{"formula": "CaMg2Cu2", "sg": "C2/m", "xc": "r2SCAN+D3(BJ)", "atomic volume [Å³ per atom]": 20.7}
{"formula": "zinc antimonide (ZnSb2)", "sg": "P2_1/c, no. 14", "xc": "PET-OMat-S (machine-learned potential)", "atomic volume [Å³ per atom]": 32.3}
{"formula": "mercury bismuth iodide (Hg3BiI3)", "sg": "Pm, no. 6", "xc": "r2SCAN", "atomic volume [Å³ per atom]": 40.8}
{"formula": "Ti4VMo", "sg": "Amm2", "xc": "r2SCAN", "atomic volume [Å³ per atom]": 16.1}